Compound  Space group  Theory  Remark  Alloy formation enthalpy from the Cmmm parent compounds Ru5Si and Ru5Ge [meV atom⁻¹]
ordered Ru5Si0.5Ge0.5  C2/m  LDA  doubtful: it includes the strain energy of another functional's geometry  1.352